- 4H-SiC(1-100)/SiO2 interface structure, C atom (bonded to 4 Si at 1.88 to 1.89 Å; 0.3 Å into the 4H-SiC from the interface) in a stack: hybrid DFT (HSE06) (remark: one small model of the interface) ground-state IAO charge of C -1.13 e